First-principles data

formula & system & functional & remark & result \\
\hline
amorphous phase of InGaZnO4 (3 K/ps quench) & O atom (bonded to 1 In, 1 Ga and 2 Zn; to 2 Ga and 2 Zn without the defect; 3.01 Å from the defect) at interstitial H (charge -1; as a hydroxyl; nearest metals Ga at 2.3 Å, Zn at 2.5 Å, Zn at 2.6 Å, In at 3.0 Å and Zn at 3.1 Å) & HSE06 on r²SCAN geometries & such values missed their lab check; a learned potential made the glass; it may ionize in a larger cell; metals trap two of the electrons, and in HSE06 such forms are almost never as stable as charge +1 & nuclear quadrupole coupling constant C_Q of ¹⁷O -2.26 MHz \\
the gas-phase reaction ZrF(OMe)3 → ZrF(OMe)2 + OMe & - & a collision-limit estimate on r²SCAN-D4//PBE0-D3(BJ) & not checked against measurements & upper-limit estimate of log10(k_∞ / s⁻¹) at T = 200 °C -29.7; upper-limit estimate of log10(k_∞ / s⁻¹) at T = 300 °C -21.0; upper-limit estimate of log10(k_∞ / s⁻¹) at T = 400 °C -14.8 \\